Calculated properties

| formula | case | method | remark | mean nearest-neighbor distance of Br [Å] | shortest nearest-neighbor distance of Br [Å] | longest nearest-neighbor distance of Br [Å] | displacement of Br from the lattice site [Å] | mean nearest-neighbor distance of the replaced atom in the undoped host [Å] |
|---|---|---|---|---|---|---|---|---|
| wz-CdSe (P6_3mc) with 2.78% Br substitution on the Se sublattice, 4.9×10²⁰ cm⁻³ | ordered array of neutral impurities with 3m local symmetry, at the pure host's r2SCAN+rVV10 lattice parameters | DFT-r2SCAN | not checked against measurements | 2.874 | 2.867 | 2.896 | 0.00 | 2.642 |